DFT results

- orthorhombic PbGeSi3 (space group Imm2), on the lattice of SnGeSi3: r2SCAN mean distance to the nearest neighbour 2.413 Å, mean distance from the Pb site to its 4 nearest neighbours 2.608 Å
- rhombohedral CdMo2C (space group R3m), on the lattice of Mo2GaC: r2SCAN mean distance to the nearest neighbour 2.257 Å, mean distance from the Cd site to its 13 nearest neighbours 2.952 Å
- triclinic C14H8Hg2I4S6 (space group P-1), +2.25% biaxial strain in the (001) plane, other dimensions held: HSE06+D3 mean distance to the nearest neighbour 1.535 Å, shortest distance from Hg to its first shell of neighbours 2.543 Å, longest distance from Hg to its first shell of neighbours 2.876 Å
- rhombohedral NiBa3O4 (space group R-3c), +1% biaxial strain in the (0001) plane, other dimensions held: PBEsol mean distance to the nearest neighbour 2.271 Å, shortest distance from O to its first shell of neighbours 1.818 Å, longest distance from O to its first shell of neighbours 2.725 Å
- NaBaCoH6 (space group F-43m), +1.12% shear strain between [110] and [001]: HSE06 mean distance to the nearest neighbour 1.798 Å, shortest distance from Co to its first shell of neighbours 1.547 Å, longest distance from Co to its first shell of neighbours 1.548 Å
- monoclinic SnNiNa2O4 (space group P2/m), spins 120° spiral: PBEsol mean distance to the nearest neighbour 2.155 Å
- orthorhombic Pb3O4 (space group Pbam), +1% biaxial strain in the (001) plane, other dimensions held: HSE06 mean distance to the nearest neighbour 2.207 Å, shortest distance from Pb to its first shell of neighbours 2.149 Å, longest distance from Pb to its first shell of neighbours 3.256 Å
- Zn3STe2 (space group C222), -2.25% biaxial strain in the (001) plane, other dimensions held: HSE06 mean distance to the nearest neighbour 2.519 Å, shortest distance from S to its first shell of neighbours 2.425 Å, longest distance from S to its first shell of neighbours 2.425 Å